{"formula": "a single Ni adatom on W(110) under 1.5% of biaxial tension", "xc": "transition-state theory on RPBE with r2SCAN+rVV10's prefactor", "remark": "not checked against measurements", "single-path hopping rate in the most favourable direction at 25 °C [s⁻¹]": 45000, "single-path hopping rate in the most favourable direction at 100 °C [s⁻¹]": 1.3e+06, "single-path hopping rate in the most favourable direction at 250 °C [s⁻¹]": 6.1e+07, "single-path hopping rate in the most favourable direction at 400 °C [s⁻¹]": 5.2e+08}
{"formula": "isolated Al_ad on Au(111) (biaxial tension, ε = 1.5%)", "xc": "transition-state theory on r2SCAN+rVV10", "remark": "not checked against measurements; the adatom is metastable, as it's lower once it enters or rearranges the surface; only a scale, as the barrier is under 3 kT", "single-path hopping rate in the most favourable direction at 100 °C [s⁻¹]": 3e+11, "single-path hopping rate in the most favourable direction at 250 °C [s⁻¹]": 6.8e+11, "single-path hopping rate in the most favourable direction at 400 °C [s⁻¹]": 1.1e+12}
{"formula": "isolated Ti_ad on Cu(110) (biaxial tension, ε = 1.5%)", "xc": "transition-state theory on r2SCAN+rVV10", "remark": "not checked against measurements; the adatom is metastable, as it's lower once it enters or rearranges the surface", "single-path hopping rate in the most favourable direction at 25 °C [s⁻¹]": 6.4e+08, "single-path hopping rate in the most favourable direction at 100 °C [s⁻¹]": 3.4e+09, "single-path hopping rate in the most favourable direction at 250 °C [s⁻¹]": 2.3e+10, "single-path hopping rate in the most favourable direction at 400 °C [s⁻¹]": 6.5e+10}
{"formula": "individual silver atom adsorbed on the (110) surface of tantalum under an equibiaxial compressive strain of 3%", "xc": "transition-state theory on RPBE with r2SCAN+rVV10's prefactor", "remark": "not checked against measurements", "single-path hopping rate in the most favourable direction at 25 °C [s⁻¹]": 2e+08, "single-path hopping rate in the most favourable direction at 100 °C [s⁻¹]": 1.1e+09, "single-path hopping rate in the most favourable direction at 250 °C [s⁻¹]": 8.1e+09, "single-path hopping rate in the most favourable direction at 400 °C [s⁻¹]": 2.4e+10}
{"formula": "H_1 on Rh(110)", "xc": "transition-state theory on RPBE with PBEsol's prefactor", "remark": "the same calculation in r2SCAN+rVV10 missed its lab check on barriers", "single-path hopping rate in the most favourable direction at 25 °C [s⁻¹]": 3.3e+10, "single-path hopping rate in the most favourable direction at 100 °C [s⁻¹]": 1.1e+11, "single-path hopping rate in the most favourable direction at 250 °C [s⁻¹]": 4.6e+11}